Computed values

r²SCAN gives a (10-10)-oriented Zr3CuAl3Si2 surface in P-62m, #189 (5.8 Å thick film) a surface energy of 1.79 J/m².
BEEF-vdW gives a neutral aluminum vacancy (3-fold site) in Ba4SrGaAl5 in P-6m2, #187 (relative to the pure elements, supercell of 33 atoms) (remark: doubtful: it includes the strain energy of another functional's geometry) a formation energy of 1.13 eV.
PBEsol predicts that Fe2Ni3Cu in P4/mmm, #123 has a volume of 10.8 Å³ per atom.
r²SCAN gives Zr substituting for Y (next to 2 C and 1 N) in Y8C3NSe4 in R-3m (12.5% Zr) a lattice constant a of 7.419 Å, a lattice constant c of 19.52 Å, a mean distance from the doped site to its 3 nearest neighbours of 2.323 Å and a change in volume per atom of -2.406 %.
PBEsol+DMFT predicts that a neutral aluminum vacancy (site 2 of 3) in Y2MnPt3Al4 in P-4m2, #115 (periodic cell with 30 atoms) has a largest lasting moment of a d shell in the paramagnet of 3.346 μB and a largest instantaneous moment of a d shell of 3.528 μB.
r²SCAN gives ScGa2AlO6 in C2/c, #15 a lattice constant a of 9.391 Å, a lattice constant b of 8.886 Å, a lattice constant c of 5.203 Å and a β of the conventional cell of 98.39 °.
OFR2 predicts that a (001)-oriented lanthanum orthoantimonate surface in I41/a, #88 (11.6 Å thick film) has an electron affinity of 4.00 eV.
r²SCAN gives a (110)-oriented magnesium acetylide surface in P42/mnm, #136 (5.5 Å thick film) an electron affinity of 3.05 eV.
r²SCAN predicts that a neutral C interstitial in Sc14HfTi in Amm2 (32-atom cell, from the pure elements) has a formation energy of -1.55 eV.
PBEsol+DMFT gives Au substituting for Ni in Ni4AgIn in F-43m (1 in 16) (remark: not the ground state) a largest lasting moment of a d shell in the paramagnet of 0.192 μB and a largest instantaneous moment of a d shell of 1.003 μB.
HSE06 predicts that aluminum at the iron position (site 3 of 3) in Fe3Co5Pd2 in P3m1, #156 (16.7% Al doping) (remark: doubtful: the cell isn't fully relaxed) has a density of states within about 0.4 eV of the Fermi level of 0.356 states/eV per atom, a spin polarisation near the Fermi level of -36.57 %, a net spin moment of the cell of 37.19 μB and a largest spin moment on one atom of 3.425 μB.
PBEsol gives a (110)-oriented VW2Ge3Si3 surface in I4mm, #107 (4.6 Å thick film) a density of states within about 0.2 eV of the Fermi level of 0.640 states/eV per atom.
PBEsol+DMFT predicts that a neutral oxygen self-interstitial in HFeO2 in P1, #1 (periodic cell with 32 atoms) has a largest lasting moment of a d shell in the paramagnet of 4.721 μB and a largest instantaneous moment of a d shell of 4.746 μB.
PBEsol predicts that a (110)-oriented Mg2LaPd surface in Cmcm, #63 (11.9 Å thick film) has a surface energy of 1.10 J/m².
PBEsol gives a (10-10)-oriented barium monoxide surface in P63/mmc, #194 (11.7 Å thick film) an electron affinity of 1.09 eV. In experiments on BaO (Fm-3m), the electron affinity is 1 eV.
HSE06 predicts that Rb2WClBr5 in I4mm, #107 has a density of states within about 0.4 eV of the Fermi level of 0.314 states/eV per atom.
r²SCAN+D4 predicts that a sheet of BiSbTe3 in Pmn21 (2 layers) has an electron effective mass of 0.15 electron masses.
SOGGA gives a (11-20)-oriented RbLiSnF6 surface in P312, #149 (8.1 Å thick film) an electron affinity of 4.28 eV.
r²SCAN predicts that neutral antisite tin on the palladium sublattice in Ba2Pd6SnP in R-3m, #166 (relative to the pure elements, supercell of 30 atoms) has a formation energy of 1.02 eV.
HSE06 predicts that Na5MoNO4 in Cmcm, #63 has a calculated widest gap near the Fermi level of 4.161 eV and a calculated gap between filled and empty levels of 4.161 eV.
PBEsol+DMFT gives a (010)-oriented LaMoO4 surface in C2/c, #15 (5.7 Å thick film) a largest lasting moment of a d shell in the paramagnet of 0.836 μB and a largest instantaneous moment of a d shell of 1.639 μB.
r²SCAN predicts that a (10-10)-oriented AuPd2InSn2 surface in P-3m1, #164 (15.9 Å thick film) has a density of states within about 0.2 eV of the Fermi level of 0.449 states/eV per atom.
DSH gives a neutral Te vacancy in Be2CdHgTe4 in I-4 (40-atom cell) a calculated widest gap near the Fermi level of 2.357 eV and a calculated gap between filled and empty levels of 2.357 eV.
r²SCAN predicts that SrCa3Pt2Cu2Al8 in Cm has a density of states within about 0.4 eV of the Fermi level of 0.378 states/eV per atom and an energy of mixing from Sr2PtCuAl4 and Ca2PtCuAl4 in the Amm2 structure of 7.320 meV/atom.